First-principles data

compound & space group & case & theory & remark & result \\
\hline
ordered Ta$_{0.5}$Nb$_{0.5}$W & F$\bar{4}$3m & - & LAK & - & N(E) within ~0.2 eV of E$_F$ 0.768 states/eV per atom \\
PtNbSe4 & P2/m & on the lattice of ZrNbSe4 & r²SCAN & - & N(E) within ~0.2 eV of E$_F$ 0.540 states/eV per atom \\
In$_2$AlMg & I$\bar{4}$m2 & +3% biaxial (001) strain at constant perpendicular cell length & HSE & doubtful: the k-mesh, or the interpolation on it, may be too coarse & N(E) within ~0.2 eV of E$_F$ 0.383 states/eV per atom; mean Fermi velocity ⟨v$_F$⟩ 12.79 10⁵ m/s \\
PdY & Cmcm & - & WC & - & N(E) within ~0.2 eV of E$_F$ 0.676 states/eV per atom; mean Fermi velocity ⟨v$_F$⟩ 4.594 10⁵ m/s \\